Task: estimate the r2SCAN result for aluminum (Al) in Immm, No. 71.
Answer: D_calc 2.61 g/cm³, energy above the convex hull of competing phases 51 meV atom⁻¹, atomization energy per atom 3.54 eV per atom and total DOS at the Fermi energy 0.35 per eV per atom
Experiment gives Al (fcc, Fm-3m) a density of 2690 kg/m³ and a cohesive energy of 3.36 eV per atom (0 K).

Q: What does r2SCAN give for the (103) surface plane of BiTh2O2 in I4/mmm, No. 139?
A: The work function Φ is 2.90 eV.

Q: What does r2SCAN give for the (100) surface of LaGa6 in P4/nbm?
A: The work function Φ is 3.87 eV.

Task: estimate the band alignment (HSE06, as a correction to r²SCAN+rVV10) result for the (100) surface plane of SiAsS in Pnna, No. 52 (against: water).
Answer: band-edge margin for hydrogen production at pH 7 with the HSE06 hybrid functional 0.78 eV, HSE06 driving force for water oxidation at pH 7 1.01 eV and lower of the HER and OER driving forces at pH 7 for the most stable facet (HSE06) 0.78 eV

Q: What does r2SCAN give for the (021) surface of CuP15 in P21/c?
A: The surface energy σ is 0.12 J/m2.

Q: What does r2SCAN give for LaPtIn in P-62m, No. 189?
A: The D_calc is 10.35 g/cm³, the atomization energy per atom is 5.11 eV per atom and the total DOS at the Fermi energy is 0.79 per eV per atom.

Task: estimate the r2SCAN result for ZrNb7In20 in Amm2, No. 38.
Answer: incompressibility 97 GPa

Q: What does HSE06+D3 give for BiGaO3 in R-3, No. 148?
A: The E_f is -1.53 eV per atom.

Task: estimate the r2SCAN result for a neutral Ni vacancy defect in W2NiPt3 in Pma2, No. 28.
Answer: net magnetic moment of the vacancy supercell relative to the pristine supercell 0.00 μB

Q: What does r²SCAN+U give for Mg6MnVO8 in Fm-3m, No. 225?
A: The V/N is 9.7 Å3/atom.

Q: What does r2SCAN give for PtV2O6 in C2/c, No. 15?
A: The calculated band-gap energy is 1.46 eV.

Task: estimate the r²SCAN+U result for SmMnO3 in Pnma.
Answer: D_calc 7.12 g/cm³ and energy above the convex hull of competing phases -56 meV atom⁻¹